Simulation summary

AlCu (Cm, No. 8) | BEEF-vdW | density of states within about 0.2 eV of the Fermi energy: 0.233 states/eV per atom
IrBiTe (Pca21) | PET-MAD-S 1.6 (machine-learned potential) | heat of formation: -0.30 eV per atom
cubic double perovskite Sr2MnTeO6 | HSE12 (remark: not the ground state) | volume per atom: 12.9 Å^3/atom
Ru3NiSi2 (P-4m2, No. 115) | LDA | density of states within about 0.2 eV of the Fermi energy: 1.016 states/eV per atom
Sc3Rh2 (P-3m1, No. 164), in the Sc3Pt2 lattice | PBEsol | density of states within about 0.2 eV of the Fermi energy: 0.767 states/eV per atom | polarization-averaged intraband plasma energy: 3.703 eV | basal-plane Drude plasma energy ħω_p: 3.350 eV | bare c-axis plasma frequency ω_p,c: 4.323 eV | directionally averaged resistivity–mean free path product: 14.41 10⁻¹⁶ Ω m² | ab-plane ρ × λ: 18.23 10⁻¹⁶ Ω m²
RuNi3Si2 (P4mm, No. 99) | MS2 | density of states within about 0.2 eV of the Fermi energy: 0.570 states/eV per atom
SrCaAg3In (Cm, No. 8) | PBEsol | density of states within about 0.4 eV of the Fermi energy: 0.542 states/eV per atom | Γ-point frequency of the computational cell's topmost phonon branch: 163.9 1/cm | ΔH_mix relative to Sr2Ag3In (Cm) and Ca2Ag3In (Cm): 5.009 meV/atom
ordered Sc0.75Al0.25N (I4/mmm, No. 139), -1% (001) biaxial strain | mBEEF | volume per atom: 10.7 Å^3/atom
ordered Cs0.5Rb0.5Li2As0.5P0.5 (Pmm2, No. 25) | r2SCAN | Γ-point frequency of the computational cell's topmost phonon branch: 461.1 1/cm | ΔH_mix relative to CsRbLi4As2 (Pmm2) and CsRbLi4P2 (Pmm2): 2.072 meV/atom
LaY3Rh4 (Cm, No. 8) | MACE-MPA-0 (machine-learned potential) | bulk modulus B_0: 88 GPa
BaS (R3m, No. 160), in the SrS lattice | MS1 | computed band gap: 2.56 eV [measured: unstrained BaS (rock salt, Fm-3m): band gap = 3.8 eV (indirect)]
Au2ZnGeTe2Se2 (P1, No. 1) | PBEsol | heat of formation: -0.12 eV per atom